gaseous OsF6⁺ (doublet, cation of: osmium hexafluoride) was studied in ωB97X-D3(BJ), where its min. Os-F distance (centre to ligand) equals 1.769 Å, its longest center-to-ligand Os–F distance equals 1.798 Å, its minimum F-Os-F angle equals 90 degrees and its widest angle at osmium between two Os–F bonds equals 180 degrees.